DFT results

RuV8 (space group #139) was studied in DFT-PBEsol, where its average DOS within approximately ±0.2 eV of the Fermi level equals 1.221 states/eV per atom, its shear modulus (VRH average) equals 54.28 GPa, its Young's modulus (Voigt–Reuss–Hill average) equals 150.3 GPa, its elastic stiffness constant C11 equals 333.2 GPa, its elastic stiffness constant C12 equals 149.2 GPa and its elastic stiffness constant C13 equals 164.2 GPa.
Within DFT-PBEsol, a (10-10)-oriented PbCdCa surface (space group #189) (6.7 Å slab) (remark: doubtful) is found to have an average DOS within approximately ±0.2 eV of the Fermi level of 0.679 states/eV per atom.
a (110)-oriented half-Heusler RuZrSb surface (19.9 Å slab) was studied in r2SCAN+SOC, where its average DOS within approximately ±0.2 eV of the Fermi level equals 1.102 states/eV per atom.
The (100) surface of Ag8Sb (space group I4/mmm) (8.7 Å film) was studied in DFT-PBEsol, where its average DOS within approximately ±0.2 eV of the Fermi level equals 0.244 states/eV per atom.
Within DFT-HSE06, a (0001)-oriented Sc3S2 surface (space group #167) (5.8 Å slab) is found to have an average DOS within approximately ±0.2 eV of the Fermi level of 0.510 states/eV per atom.
Within BLYP, a (110) slab of Zr3Se (ca. 8 Å thick, outermost zirconium exchanged for hafnium) is found to have an average DOS within approximately ±0.2 eV of the Fermi level of 1.193 states/eV per atom.
Within HISS, the (100) surface of Ca2Cu3O5 (space group Cmmm) (5.8 Å film) is found to have an average DOS within approximately ±0.2 eV of the Fermi level of 0.181 states/eV per atom.
The (110) surface of NbVRu2 (space group P4/mmm) (6.2 Å film) was studied in DFT (LDA), where its average DOS within approximately ±0.2 eV of the Fermi level equals 1.030 states/eV per atom.
Within DFT-r2SCAN, SnCu2Te3 (space group #44) is found to have an average DOS within approximately ±0.2 eV of the Fermi level of 0.092 states/eV per atom.
Al4Ni2IrRu (space group #166) was studied in DFT-PBEsol, where its average DOS within approximately ±0.2 eV of the Fermi level equals 0.529 states/eV per atom, its elastic stiffness constant C11 equals 318.9 GPa, its elastic stiffness constant C12 equals 161.9 GPa, its elastic stiffness constant C13 equals 118.4 GPa, its elastic stiffness constant C33 equals 361.3 GPa and its elastic stiffness constant C44 equals 37.29 GPa.
Within DFT-PBEsol, a (100)-oriented Al3Ru4W surface (space group #139) (6.4 Å slab) is found to have an average DOS within approximately ±0.2 eV of the Fermi level of 0.859 states/eV per atom.
Within DFT-HSE06, the (10-11) surface of W7Co6 (space group R-3m) (8.1 Å film) is found to have an average DOS within approximately ±0.2 eV of the Fermi level of 0.584 states/eV per atom.
a (110)-oriented Al3AuRu2 surface (space group #123) (4.3 Å slab) was studied in MS0, where its average DOS within approximately ±0.2 eV of the Fermi level equals 0.699 states/eV per atom.
a (110)-oriented Au2IrMg3 surface (space group #123) (8.8 Å slab) was studied in DFT-PBEsol (remark: doubtful), where its average DOS within approximately ±0.2 eV of the Fermi level equals 0.456 states/eV per atom.
Within DFT-r2SCAN, In2YBa (space group #123) is found to have an average DOS within approximately ±0.2 eV of the Fermi level of 0.630 states/eV per atom and a ⟨vF⟩ of 4.944 10⁵ m/s.
a (101)-oriented AlPd2Y2 surface (space group #127) (11.7 Å slab) was studied in DFT-PBEsol, where its average DOS within approximately ±0.2 eV of the Fermi level equals 0.665 states/eV per atom.
a (100)-oriented Ru2ScKO6 surface (space group #44) (8.4 Å slab) was studied in BEEF-vdW (remark: doubtful: the run may have ended in a false, metastable or unconverged electronic or spin state), where its average DOS within approximately ±0.2 eV of the Fermi level equals 0.516 states/eV per atom, its spin polarization ratio near the Fermi energy equals -12.51 % and its maximum atom-resolved spin moment equals 1.398 μ_B.
The (101) surface of LaRu2Sb2 (space group I4/mmm) (12.3 Å film) was studied in DFT-r2SCAN, where its average DOS within approximately ±0.2 eV of the Fermi level equals 0.688 states/eV per atom.
The (100) surface of MgGa2Al2 (space group I4/mmm) (8.2 Å film) was studied in rMS-RPBEl (remark: doubtful), where its average DOS within approximately ±0.2 eV of the Fermi level equals 0.357 states/eV per atom.
Within DFT-PBEsol, the (110) surface of TaNbWMo (space group P4mm) (9.0 Å film) is found to have an average DOS within approximately ±0.2 eV of the Fermi level of 0.886 states/eV per atom.
Within DFT-r2SCAN, a (100) film of Sc2Ni2In (about 7 Å thick (on the ordered crystal's own axes), with Pd for the outermost Ni) is found to have an average DOS within approximately ±0.2 eV of the Fermi level of 0.621 states/eV per atom.
Within DFT (LDA), the (10-11) surface of Co2PtNi2 (space group R-3m) (4.4 Å film) is found to have an average DOS within approximately ±0.2 eV of the Fermi level of 1.624 states/eV per atom, a spin polarization ratio near the Fermi energy of -73.80 % and a maximum atom-resolved spin moment of 1.919 μ_B.
Within DFT-r2SCAN, the (110) surface of ScZr3Cu4 (space group P4/mmm) (6.8 Å film) is found to have an average DOS within approximately ±0.2 eV of the Fermi level of 1.085 states/eV per atom.
Within DFT-r2SCAN, a (10-11)-oriented Co2HfP2 surface (space group #164) (13.9 Å slab) is found to have an average DOS within approximately ±0.2 eV of the Fermi level of 0.829 states/eV per atom.
Within DFT-r2SCAN, a (10-10)-oriented Au2Nb surface (space group #191) (8.0 Å slab) is found to have an average DOS within approximately ±0.2 eV of the Fermi level of 0.820 states/eV per atom.
AuSrP (space group #119) was studied in r2SCAN+SOC, where its average DOS within approximately ±0.2 eV of the Fermi level equals 0.153 states/eV per atom.
Within DFT-HSE06, ZnNbSc2 (space group #123) is found to have an average DOS within approximately ±0.2 eV of the Fermi level of 0.548 states/eV per atom and a ⟨vF⟩ of 4.380 10⁵ m/s.
Within DFT-HSE06, a (110) slab of ordered CoGa0.5Al0.5 (ca. 8 Å thick, outermost aluminum exchanged for hafnium) is found to have an average DOS within approximately ±0.2 eV of the Fermi level of 0.228 states/eV per atom.
Within WC, the (001) surface of LaPt2Zn4 (space group P42/mnm) (10.5 Å film) (remark: doubtful) is found to have an average DOS within approximately ±0.2 eV of the Fermi level of 0.500 states/eV per atom.
Within DFT-PBEsol, the (110) surface of Zr3Mn2Au (space group P4/mmm) (4.5 Å film) (remark: doubtful) is found to have an average DOS within approximately ±0.2 eV of the Fermi level of 0.964 states/eV per atom.
Within DFT (LDA), a (110)-oriented Cu5Ag surface (space group #123) (7.5 Å slab) (remark: doubtful) is found to have an average DOS within approximately ±0.2 eV of the Fermi level of 0.341 states/eV per atom.
The (110) surface of Ta4WMo (space group P4/mmm) (4.5 Å film) was studied in DFT-PBEsol (remark: doubtful), where its average DOS within approximately ±0.2 eV of the Fermi level equals 1.319 states/eV per atom.